Calculated properties

At the PBE linear response, Monte Carlo level, orthorhombic CrSbS3 (Pnma) (transition: Curie) shows a linear-response Curie temperature T_C of 69 K.
According to PBE+U linear response, Monte Carlo, tetragonal manganese niobium oxide MnNbO4 (I4_1md) (transition: Curie) has a linear-response Curie temperature T_C of 122 K.
According to r2SCAN linear response, Monte Carlo, L12 MnNi3 (Pm-3m) (transition: Curie) has a linear-response Curie temperature T_C of 1525 K. When it is measured, the Curie temperature is 750 K (Cu3Au type, ordered state).
At the PBE linear response, Monte Carlo level, orthorhombic copper manganese selenide CuMnSe2 (Pna2_1) (transition: Curie) shows a linear-response Curie temperature T_C of 279 K.
According to r2SCAN linear response, Monte Carlo, monoclinic strontium osmium technetium oxide Sr3Os2Tc2O12 (C2) (transition: Curie) has a linear-response Curie temperature T_C of 818 K.
According to PBE linear response, Monte Carlo, cubic intermetallic Fe5Sn (F-43m) (transition: Curie) has a linear-response Curie temperature T_C of 909 K.
At the r2SCAN linear response, Monte Carlo level, tetragonal Sr4CrOsTc2O12 (P4/m) (transition: Curie) shows a linear-response Curie temperature T_C of 675 K.
According to PBE linear response, Monte Carlo, tetragonal manganese cobalt antimonide Mn2Co5Sb (P4/mmm) (transition: Curie) has a linear-response Curie temperature T_C of 1048 K.